Computed values

Task: estimate the HSE12s result for D019 Ni₃In (at 4 GPa).
Answer: net magnetization 0.6 μB/atom

Q: What does DFT-LDA give for Ni (nickel) (Pm3̄n)?
A: The net magnetization is 0.6 μB/atom.
In experiments on Ni (fcc, Fm-3m), the saturation moment per atom is 0.61 μB (0 K).

Task: estimate the DFT-LDA result for Cu3Au-type PtNi₃ ([110], [001] shear strain component = +2.4%).
Answer: net magnetization 0.5 μB/atom
Measurements on unstrained PtNi3 (Cu3Au type, Pm-3m) find a saturation moment per atom of 0.415 μB (0 K, ordered state).

Q: What does HSE give for CaMnO2 (P4/mmm) (spins up-down-up-down)?
A: The net magnetization is 0.0 μB/atom.

Task: estimate the HSE result for TmMg3 (Pm-3m) (remark: doubtful: the run may have ended in a false, metastable or unconverged electronic or spin state).
Answer: net magnetization 0.4 μB/atom

Task: estimate the AM05 result for Ni1 Pt2 (Cmcm).
Answer: net magnetization 0.4 μB/atom

Q: What does GGA-PBEsol give for Co7Ge3Si (P-6m2)?
A: The net magnetization is 0.2 μB/atom.

Q: What does rVV10 give for Cr1 Pd12 (Im3̄) (remark: not the ground state)?
A: The net magnetization is 0.1 μB/atom.

Task: estimate the TM result for Co3 Fe3 Ni2 Pt2 (P4mm).
Answer: net magnetization 1.6 μB/atom

Q: What does r²SCAN give for Cr1 Pt1 (Pmma) (-3% biaxial strain parallel to (001))?
A: The net magnetization is 0.0 μB/atom.

Q: What does DFT-LDA give for Co3GeTe4 (I-42m) (spins ferromagnetic)?
A: The net magnetization is 0.7 μB/atom.

Q: What does r2SCAN+rVV10 give for FeCoB2 (Imma)?
A: The net magnetization is 0.4 μB/atom.